First-principles data

r²SCAN+D3(BJ) gives Se2O in C2 a mean distance d_avg of the 2 nearest atoms from the O site of 1.870 Å.
HSE06 gives HfZrCu2Ga2 in P-6m2 (P-6m2 order with 25% unlike pairs) (remark: doubtful: it includes the strain energy of another functional's geometry) a relative energy taking the P-6m2 atomic ordering with 50% unlike-species pairs as zero of -13.27 meV atom⁻¹.
HSE06 predicts that La8P4Se2S in C2/m has a calculated energy gap of 0.00 eV.
revPBE0 predicts that Li2TlGaSe2Te2 in P1 has a calculated energy gap of 1.19 eV.
PBEsol+SOC gives Hf4TiV in Amm2 a net magnetic moment μ of 0.37 Bohr magnetons per atom.
GGA-PBEsol predicts that Fe7SnAl4 in P-3m1 has a DOS near EF (about ±0.4 eV) of 0.808 states/eV per atom, a DOS spin polarization near EF of -15.29 % and a highest spin moment of any atom of 2.242 μB.
MACE-MPA-0 (machine-learned potential) gives Ti6RhPd in Pm-3 a bulk modulus B0 of 144 GPa.
r²SCAN predicts that Mg2Mn2S3Se in Cm has a highest spin moment of any atom of 4.352 μB.
rVV10 gives Ni2PtAl3 in P3m1 (-1% isotropic strain within the (10-10) plane) a DOS near EF (about ±0.2 eV) of 0.522 states/eV per atom, an E_strain of 1.940 meV atom⁻¹ and an average in-plane stress (tensile positive) of -2.375 GPa.
r²SCAN gives Sn6CuTeSe in P-6 a V/N of 26.4 A^3/atom.
LDA predicts that zirconium monosulfide in P4/nmm (-3% isotropic strain within the (110) plane) has a DOS near EF (about ±0.2 eV) of 0.661 states/eV per atom and a mean magnitude of the group velocity on the Fermi surface of 4.859 10⁵ m/s.
AM05 predicts that Zr3InN in Pm-3m (ε_[001] = -1%, uniaxial) has a V/N of 18.0 A^3/atom.